Calculated properties

| Compound | Case | Functional | Remark | Electric quadrupole coupling constant C_Q of the O-17 nucleus [MHz] |
|---|---|---|---|---|
| InGaZnO<sub>4</sub> with an amorphous structure | O atom (bonded to 1 In, 2 Ga and 1 Zn; 3.08 Å from the defect) at an O vacancy holding one H (charge +1; as H on metal; the missing O was bonded to 2 Ga and 1 Zn; nearest metals Ga at 1.8 Å, Zn at 1.8 Å, Ga at 2.9 Å, Zn at 3.8 Å and Ga at 3.9 Å) | LAK on r2SCAN geometries | such values missed their lab check; a learned potential made the glass | 3.32 |